Compound  Case  Theory  Remark  Thermodynamic energy threshold E_thr at 0 K [eV]
gas-phase dissociative ionization e⁻ + SnH(NMe2) → Sn(NMe2) + H⁺ + 2 e⁻  -  r²SCAN-D4//ωB97X-D3(BJ)  not checked against measurements  16.25
gas-phase dissociative electron attachment e⁻ + MoCpBr → MoCp + Br⁻  -  B2GP-PLYP-D3(BJ)//ωB97X-D3(BJ)  not checked against measurements  1.68
gas-phase dissociative ionization e⁻ + Sn(tBu) → Sn + tBu⁺ + 2 e⁻  -  CCSD(T)//ωB97X-D3(BJ)  not checked against measurements; an atom's spin-orbit lowering may be too small  8.64
the gas-phase dissociative electron attachment e⁻ + SiH(NMe2) → SiH + NMe2⁻  -  r²SCAN-D4//ωB97X-D3(BJ)  not checked against measurements  3.46
gas-phase DEA reaction ScCl2Br + e⁻ → ScClBr + Cl⁻  -  r²SCAN-D4//ωB97X-D3(BJ)  not checked against measurements  1.68
the gas-phase dissociative electron attachment e⁻ + AlH2(iPr) → AlH(iPr) + H⁻  -  PBE0-D3(BJ)//ωB97X-D3(BJ)  not checked against measurements  2.76
capture of a free electron by vapor-phase Si(CF3)Cl with dissociation to SiCl⁻ + CF3  -  B2GP-PLYP-D3(BJ)//ωB97X-D3(BJ)  not checked against measurements  1.67
the gas-phase dissociative ionization e⁻ + LuBr2 → LuBr⁺ + Br + 2 e⁻  -  ωB97M-V//ωB97X-D3(BJ)  not checked against measurements  10.83
gas-phase dissociative ionization e⁻ + MoO2Cl(OEt) → MoOCl(OEt)⁺ + O + 2 e⁻  -  PBE0-D3(BJ)//ωB97X-D3(BJ)  not checked against measurements  14.18
e + LuOCl → O + LuCl+ + 2e (dissociative ionization, gas phase)  -  ωB97M-V//ωB97X-D3(BJ)  not checked against measurements  12.64
gas-phase dissociative electron attachment e⁻ + tBuCHO → CH3C(CH2)(CH3)CHO⁻ (rearranged) + H  parent molecule: 2,2-dimethylpropanal  ωB97M-V//ωB97X-D3(BJ)  not checked against measurements  3.23
loss of neutral ZrCl3 on electron ionization of gaseous ZrCl3(OAc) to leave a rearranged OAc⁺ cation and 2 free electrons  -  ωB97M-V//ωB97X-D3(BJ)  not checked against measurements  12.97